{"formula": "(100) face of bare copper", "case": "ordered monolayer of the phosphonic acid C8H19O3P (R-PO(OH)2 → RPO3* + H2, R = octyl)", "xc": "rev-vdW-DF2", "remark": "not checked against measurements; a small difference, which magnifies errors", "incremental reaction energy per added molecule (3.94 → 4.51 nm⁻², negative if exothermic) [eV]": 0.5, "incremental reaction energy per added molecule (4.51 → 5.26 nm⁻², negative if exothermic) [eV]": 3.1}